DFT results

adsorbed Al(C5H7O2)(CH3) on the mixed Al–Ru-terminated (110) facet of RuAl, acac: acetylacetonate; rev-vdW-DF2; net Bader charge of the adsorbate -0.54 e; work function change upon adsorption at one adsorbate per 1.01 nm² -0.74 eV; highest harmonic wavenumber of the adsorbate 3047 cm-1